Computed values

Within HSE06 ΔSCF on r2SCAN+rVV10 geometries, an N atom (in C8H19MoN2O; bonded to C and Mo; accepting an H bond from O) of the adsorbed product of the step O-Mo(NtBu)2(NMe2)* + H2O → O-Mo(NtBu)2(OH)* + HNMe2 (earlier: Mo(NtBu)2(NMe2)2 binds at O-H and loses NMe2 as HNMe2) on α-cristobalite SiO2(101) with 4.9 single silanols per nm² (coverage 0.61 per nm²) (remark: its lab check passed, but had no case like this; the product may have lower forms) is found to have a N 1s core-electron binding energy (CEBE) from the adsorbate-free substrate's vacuum level on a scale anchored to one measured line of 403.07 eV.
Within r2SCAN ΔSCF on r2SCAN+rVV10 geometries, an N atom (in C5H15N2Si; bonded to 2 C and Si; one of 2 alike) of the adsorbed product of the step N-H* + SiMe2(NMe2)2 → N-SiMe(NMe2)2* + CH4 on β-Si₃N₄ (0001) with surface densities of 6.0 nm⁻² for NH₂ and 6.0 nm⁻² for NH (adsorbed at a surface density of 0.67 × 10¹⁴ per cm²) (remark: its lab check passed, but had no case like this; the product may have lower forms) is found to have a N 1s core-electron binding energy (CEBE) from the adsorbate-free substrate's vacuum level on a scale anchored to one measured line of 402.49 eV, a XPS chemical shift of N 1s from the substrate component of 2.07 eV, an initial-state component of the N 1s binding energy shift with respect to the substrate line of 1.21 eV and a final-state (screening) contribution to the N 1s binding energy shift from the substrate line of 0.86 eV.